{"compound": "Al₆CaCu₄Sr", "space_group": "#191", "method": "PBEsol+D3(BJ)", "remark": "doubtful: it includes the strain energy of another functional's geometry", "energy of mixing ΔE_mix (reference states: SrCu₂Al₃ and CaCu₂Al₃, both in space group P6/mmm) [meV atom⁻¹]": 2.251}